Calculated properties

formula & symmetry & system & method & remark & result \\
\hline
aqueous oxidation of the Si-H bond of Si(OSiH3)3-H (a cluster model of silicon's native oxide) by H2O2 with H3O⁺ & - & 3 further explicit waters, etchant at 1 mol/L, its parts already together, multistep oxidation & LC-ωPBE-D3(BJ)/SMD//B3LYP-D4 & this method missed its lab check & Gibbs energy of the reactant complex relative to the separated reactants (25 °C) 29.2 kJ/mol; Gibbs energy of the first transition state relative to the separated reactants (Si-O forms and 2 H transfers, 25 °C) 85.2 kJ/mol; Gibbs energy of the intermediate relative to the separated reactants (adduct, 25 °C) 78.2 kJ/mol; Gibbs energy of the second transition state relative to the separated reactants (H-O forms, Si-H breaks, O-O breaks and 2 H transfers, 25 °C) 133.4 kJ/mol; Gibbs energy of the product complex relative to the separated reactants (25 °C) -443.1 kJ/mol \\
amorphous In-Ga-Zn oxide (In:Ga:Zn = 1:3:2) & - & O atom (bonded to 1 Ga and 3 Zn; to 1 In, 1 Ga and 2 Zn without the defect; 3.82 Å from the defect) at interstitial H (charge +1; as a hydroxyl; nearest metals Ga at 2.5 Å, Zn at 2.7 Å, In at 2.8 Å, Ga at 3.4 Å and Ga at 3.4 Å) & r2SCAN & such values missed their lab check; a learned potential made the glass & quadrupole coupling C_Q of ¹⁷O -3.54 MHz; field-gradient asymmetry η 0.77 \\
calcium disilicide & R$\bar{3}$m & nitrogen displaced off-center from the silicon lattice site, the 6c Si site whose nearest neighbor is Si at 2.38 Å & LAK + defect scattering theory & not checked against measurements & residual resistivity in the dilute limit (averaged over directions) 140 μΩ cm per at.% \\
zinc-blende indium(III) phosphide & - & C-on-In substitution (C$_\text{In}$) & r2SCAN+rVV10 with HSE06 band edges & unreliable, as a larger cell changes the relaxation energy greatly; this method missed its lab check on levels & mean phonon energy (hole capture at charge 0) 25 meV \\
gaseous YClI & - & name: chloroiodoyttrium & ωB97M-V//ωB97X-D3(BJ) & not checked against measurements & adiabatic ionization energy 6.52 eV \\
parkerite-type Ni$_3$Bi$_2$S$_2$ & - & r2SCAN structure, axes c < b < a & r2SCAN + Boltzmann transport with a constant mean free path & this method missed its lab check; the bands' parts of the mean Hall coefficient nearly cancel, so unequal scattering could change even its sign & ordinary weak-field Hall coefficient at 295 K (negative if electron-like) (averaged over directions) 1.15 ×10⁻¹⁰ m³/C \\
0.25 ML O(fcc)/Ir(111)-(2×2) & - & F atom (in a molecule with no bond to the surface; bonded to Cl; F-Cl 1.69 Å) of intact adsorbed ClF3, coverage 0.98 per nm² & r2SCAN on r2SCAN+rVV10 geometries & partly dissociated, with a bond stretched by over 18%; at best metastable, as a reacted form is lower & Bader charge of F (ground state) -0.40 e \\
gaseous GaH2Br & - & name: bromodihydridogallium & CCSD(T)//ωB97X-D3(BJ) & not checked against measurements & adiabatic ionization energy 10.19 eV; vertical electron affinity 0.29 eV; adiabatic electron affinity 0.80 eV; anion vertical detachment energy 1.76 eV \\